Formula; Space group; Functional; Magnetic anisotropy constant [MJ/m³]; Magnetic anisotropy energy [meV per magnetic atom]
gadolinium oxide (GdO₂); C2/m; r2SCAN with spin–orbit coupling; 0.30; 0.075
La-Y-Co compound LaY₂Co₆; P6/mmm; r2SCAN with spin–orbit coupling; -0.67; -0.11
Ni-Pt-Al compound NiPt₄Al; Cmmm; r2SCAN with spin–orbit coupling; 0.67; 0.36
FePd2Pt9; P4/mmm; r2SCAN with spin–orbit coupling; -1.02; -1.1